Computed values

Task: estimate the r²SCAN, against HSE06's band edges result for an Ag interstitial in X2-Y2SiO5.
Answer: defect's donor level, below the conduction-band bottom 1.84 eV, defect's deepest level, from the nearer band edge 1.84 eV and defect's acceptor level, above the valence-band top 4.67 eV

Q: What does a hydrogen-like model (on r²SCAN+rVV10's band mass) give for interstitial Zn in MgHg2Te3 (space group Cc) (remark: a hydrogen-like estimate)?
A: The defect's donor level, below the conduction-band bottom is 0.01 eV and the defect's deepest level, from the nearer band edge is 0.02 eV.

Task: estimate the r²SCAN+rVV10, against HSE06's band edges result for interstitial Se in Mg3HgTe4 (space group P-43m).
Answer: defect's donor level, below the conduction-band bottom 1.56 eV and defect's deepest level, from the nearer band edge 0.43 eV